DFT results

## niobium diarsenide (NbAs2) (space group I4/mmm, #139), (110)-oriented surface, 9.6 Å thick film
PET-OMat-S (machine-learned potential) results
surface energy: 0.7 J/m²

## half-Heusler LuPtBi (space group F-43m, #216), (110)-oriented surface, 4.6 Å thick film
PET-OMat-S (machine-learned potential) results
surface energy: 0.9 J/m²

## TiNbGe2Si2 (space group F222), (110) surface, 8.5 Å film
rev-vdW-DF2 results
remark: doubtful: it includes the strain energy of another functional's geometry
surface energy: 2.2 J/m²

## MnCo2Ni (space group Pmm2, #25), (110)-oriented surface, 8.2 Å thick film
r2SCAN+rVV10 results
remark: doubtful: it includes the strain energy of another functional's geometry
surface energy: 2.3 J/m²

## ordered InP0.6As0.4 (space group R3m, #160), (11-20)-oriented surface, 8.4 Å thick film
PBEsol results
surface energy: 0.6 J/m²

## ordered Cd0.5Zn0.5Te (space group P3m1, #156), (11-20)-oriented surface, 6.8 Å thick film
PBE results
surface energy: 0.2 J/m²

## CoPtNi (space group Imm2, #44), (010)-oriented surface, 3.6 Å thick film
EAM (force field) results
surface energy: 2.5 J/m²

## B1 zinc oxide, (001)-oriented surface, 12.8 Å thick film
PET-OMat-S (machine-learned potential) results
surface energy: 0.6 J/m²

## CuNiTe2 (space group P-3m1, #164), (10-10)-oriented surface, 3.6 Å thick film
PBE results
surface energy: 0.4 J/m²

## ordered Hf0.5Ti0.5Si (space group Pmn2_1, #31), (100)-oriented surface, 3.7 Å thick film
rSCAN results
remark: doubtful: it includes the strain energy of another functional's geometry
surface energy: 2.0 J/m²

## Hf2CN (space group P4/mmm, #123), (110)-oriented surface, 4.5 Å thick film
PBEsol results
surface energy: 2.0 J/m²

## 1T-nickel ditelluride, (11-20)-oriented surface, 9.6 Å thick film
PBEsol results
surface energy: 0.7 J/m²

## Pd2AgSn2 (space group P3m1, #156), (11-20)-oriented surface, 6.7 Å thick film
PET-OMat-S (machine-learned potential) results
surface energy: 0.7 J/m²

## GaAlO3 (space group R-3), (0001) surface, 8.8 Å film
PBE+D3(BJ) results
surface energy: 1.4 J/m²

## IrCuAl3 (space group P3m1), (11-20) surface, 8.4 Å film
revPBE results
remark: doubtful: it includes the strain energy of another functional's geometry
surface energy: 1.5 J/m²

## BAlAsBi (space group R3m), (11-20) surface, 3.9 Å film
PBE+D4 results
remark: doubtful: it includes the strain energy of another functional's geometry
surface energy: 0.8 J/m²

## tantalum diarsenide (TaAs2) (space group C2/m, #12), (100)-oriented surface, 12.2 Å thick film
PBE results
remark: doubtful: it includes the strain energy of another functional's geometry
surface energy: 1.5 J/m²

## baddeleyite-type titanium dioxide (space group P2_1/c, #14), (100)-oriented surface, 4.7 Å thick film
r²SCAN results
surface energy: 1.2 J/m²
observed: TiO2 (rutile, P42/mnm): mean surface energy 2.2 J/m² (anhydrous surface)

## Ag (space group Fm-3m), (001) surface, 14.2 Å film
SCC-DFTB (tight binding) results
surface energy: 1.2 J/m²
observed: Ag (Fm-3m): mean surface energy 1.14 J/m²

## PtPdGe2 (space group Pmn2_1, #31), (010)-oriented surface, 11.4 Å thick film
PW91 results
remark: doubtful: it includes the strain energy of another functional's geometry
surface energy: 1.2 J/m²

## hafnium silicate (HfSiO4) (space group Cmmm, #65), (010)-oriented surface, 13.0 Å thick film
LDA results
remark: doubtful: it includes the strain energy of another functional's geometry
surface energy: 1.6 J/m²

## cubic gallium antimonide, (110)-oriented surface, 4.4 Å thick film
PET-MAD-S 1.6+D3(BJ) (machine-learned potential) results
surface energy: 0.6 J/m²

## barium zinc oxysulfide (BaZnOS) (space group Cmcm, #63), (100)-oriented surface, 5.9 Å thick film
revTPSS results
remark: doubtful: it includes the strain energy of another functional's geometry
surface energy: 0.7 J/m²

## V3B2 (space group P4/mbm, #127), (100)-oriented surface, 5.7 Å thick film
LDA results
remark: doubtful: it includes the strain energy of another functional's geometry
surface energy: 4.5 J/m²

## Fe4Ni (space group I4/mmm), (001) surface, 14.2 Å film
PBE results
surface energy: 2.4 J/m²

## KO3Cl (space group Pnma, #62), (100)-oriented surface, 6.9 Å thick film
PBE results
surface energy: 0.1 J/m²

## ordered Ga0.5Al0.5N (space group P3m1, #156), (11-20)-oriented surface, 4.7 Å thick film
vdW-DF results
remark: doubtful: it includes the strain energy of another functional's geometry
surface energy: 2.2 J/m²

## Si3C (space group P3m1, #156), (11-20)-oriented surface, 5.1 Å thick film
r²SCAN results
surface energy: 1.1 J/m²

## cobalt (Co) (space group Fm-3m, #225), (110)-oriented surface, 8.7 Å thick film
PBE results
surface energy: 2.4 J/m²
observed: Co (Fm-3m): mean surface energy 1.95 J/m² (solid-vapour, near melting point)

## CoCuAs4 (space group P-1), (110) surface, 11.6 Å film
PET-OMat-S (machine-learned potential) results
surface energy: 0.3 J/m²

## lanthanum hexaboride (LaB6) (space group Pm-3m, #221), (111)-oriented surface, 9.5 Å thick film
PET-OMAD-S (machine-learned potential) results
surface energy: 1.5 J/m²

## Pt4Pd (space group C2/m, #12), (100)-oriented surface, 4.0 Å thick film
PET-MAD-S 1.6 (machine-learned potential) results
surface energy: 2.0 J/m²